PBE gives Cs2NaIrH6 [Fm-3m] a density of 4.85 g/cm³ and a cohesive energy of 2.64 eV/atom.